Within r²SCAN+rVV10, Fe incorporated on the Rh sublattice (FeRh) in ScRhCu2 in P4/mmm, No. 123 (site fraction 1/8) is found to have an electronic DOS in a window of about ±0.4 eV centered on the Fermi energy of 0.218 states/eV per atom.
Ta9Nb2 in C2/m was studied in PET-OMAD-S (machine-learned potential) (remark: without LO-TO splitting), where its highest Γ-point phonon frequency equals 174 cm⁻¹.
Ag2CdSnS4 in I-42m was studied in HSE, where its calculated largest energy gap near the Fermi level equals 1.343 eV and its calculated HOMO-LUMO gap equals 1.343 eV.
The (11-20) surface plane of ScVO3 in R-3, No. 148 (t_film = 10.3 Å) was studied in HISS, where its largest atomic spin magnetic moment equals 2.093 μ_B.
The (100) surface plane of CaMg2Cu2 in I4/mmm, No. 139 (t_film = 4.2 Å) was studied in r²SCAN (remark: doubtful), where its electronic DOS in a window of about ±0.2 eV centered on the Fermi energy equals 0.405 states/eV per atom.
The (0001) surface plane of Pt3Al2 in P63/mmc, No. 194 (t_film = 13.0 Å) was studied in r²SCAN+SOC, where its electron work function equals 4.9 eV.
The (110) surface plane of ZrCoNiZn in F-43m, No. 216 (t_film = 8.5 Å) was studied in r²SCAN+rVV10, where its electron work function equals 4.1 eV.
BaSr2In3Sn3H3 in R3 was studied in RPA@r²SCAN, where its E_form equals -0.5 eV atom⁻¹.
Within GGA-PBEsol, the (10-11) surface plane of RhPt4 in R-3m, No. 166 (t_film = 9.5 Å) is found to have an electronic DOS in a window of about ±0.2 eV centered on the Fermi energy of 1.822 states/eV per atom.
Within r²SCAN, Al incorporated on the C sublattice (AlC) (site 1 of 2) in Y2C3N6 in C2/m, No. 12 (site fraction 1/9) (remark: doubtful) is found to have a calculated largest energy gap near the Fermi level of 2.161 eV.
CuGePS in R3m, No. 160 was studied in PBEsol+D3(BJ), where its electronic DOS in a window of about ±0.4 eV centered on the Fermi energy equals 0.122 states/eV per atom.
A neutral S-on-Ga antisite (SGa) (next to 1 In and 3 S) in In6Ga2Se7S in P3m1, No. 156 (48-site supercell) was studied in HSE06+D3(BJ), where its calculated largest energy gap near the Fermi level equals 1.050 eV and its calculated HOMO-LUMO gap equals 0.000 eV.